First-principles data

hydroxyl-covered monoclinic HfO2(001) with a bridging OH density of 7.6 × 10¹⁴ cm⁻², surface O atom (bonded to H and 2 Hf, and to Hf of the adsorbate; 0.2 Å above the adsorbate-free surface's top heavy atom) beside intact adsorbed HfCp(NMe2)3, coverage 0.95 per nm²
functional: r²SCAN ΔSCF on r²SCAN+rVV10 geometries
remark: its lab check passed, but had no case like this; partly dissociated, with a bond stretched by over 18%; at best metastable, as a reacted form is lower
core-level O 1s binding energy (from the vacuum level of the adsorbate-free surface, calibrated to one measured line): 536.75 eV
core-level O 1s binding-energy shift (relative to the substrate's own line): 1.45 eV
initial-state part of the O 1s shift (relative to the substrate's own line): 0.68 eV
final-state (screening) part of the O 1s shift (relative to the substrate's own line): 0.77 eV

Al vacancy near the interface of SiO2 on the polar faces of Al0.25Ga0.75N, 3.9 Å into the Al0.25Ga0.75N from interface 2, the N face, (000-1), of Al0.25Ga0.75N against SiO2, at a site bonded to 4 N
functional: hybrid DFT (HSE06)
remark: one site in one model; the defect moves or rebonds away from this site
net spin moment (charge state +2): 1 μB
shortest distance across the vacancy, N-N (charge state +2): 1.42 Å
largest Hirshfeld spin of one atom, on N (charge state +2): 0.58 μB

In-Ga-Zn oxide (amorphous, 1:2:1 metal atomic ratio), O atom (bonded to 1 In, 1 Ga and 1 Zn; 3.29 Å from the defect) at interstitial H (charge +1; as a hydroxyl; nearest metals Ga at 2.3 Å, In at 2.6 Å, Ga at 2.8 Å, Ga at 2.8 Å and Ga at 2.9 Å)
functional: DFT (r2SCAN)
remark: such values missed their lab check; a learned potential made the glass
quadrupole coupling C_Q of ¹⁷O: 5.23 MHz
field-gradient asymmetry η: 0.73

surface reaction Al(Me-amd)Cl2(ads) → Al(Me-amd)Cl(ads) + Cl(ads) on RuAl(110) with Al/Ru termination, Me-amd: N,N'-dimethylacetamidinate
functional: r²SCAN+rVV10//rev-vdW-DF2
remark: this method puts whole depositions too far uphill; the slab's lower magnetic state isn't used
reaction energy (each species adsorbed separately): 0.00 eV

aqueous cleavage of the Si-O bond of Si(OH)3-OSO2OH (a cluster model of SiO2 in sulfuric acid) by OH⁻ with N(CH3)4⁺, 3 further explicit waters, etchant at 1 mol/L, its parts already together, associative path
functional: ωB97M-V/SMD//B3LYP-D4
remark: this method missed its lab check
electronic energy of the reactant complex relative to the separated reactants: -219.3 kJ/mol
electronic energy of the first transition state relative to the separated reactants (Si-O forms): -186.0 kJ/mol
electronic energy of the intermediate relative to the separated reactants (adduct): -205.2 kJ/mol
electronic energy of the product complex relative to the separated reactants: -231.5 kJ/mol

SiIOCH3* dissociation into CH3O* + SiI* on the silicon-terminated (210) surface of HfSi (b < c < a setting)
functional: rev-vdW-DF2
remark: not checked against measurements
reaction energy (each species adsorbed separately): 0.06 eV

H/Ru(0001) (1 ML, fcc hollow), C atom (bonded to 3 H and N; one of 3 alike) of intact adsorbed AlH3(NMe3), coverage 0.99 per nm²
functional: r²SCAN on r²SCAN+rVV10 geometries
Bader charge of C (ground state): 0.23 e
range of the initial-state C 1s shifts over the like atoms (highest less lowest): 0.25 eV

amorphous In-Ga oxide (In:Ga = 3:1), In atom (bonded to 5 O; to 6 O without the defect; 3.13 Å from the defect) at an O vacancy holding two H (charge +2; as one H on metal and a hydroxyl; the missing O was bonded to 4 In; nearest metals In at 2.2 Å, In at 2.2 Å, In at 2.2 Å, In at 2.7 Å and In at 3.8 Å)
functional: LAK on r²SCAN geometries
remark: such values missed their lab check, which had only other elements; a learned potential made the glass
quadrupole coupling C_Q of ¹¹⁵In: -282 MHz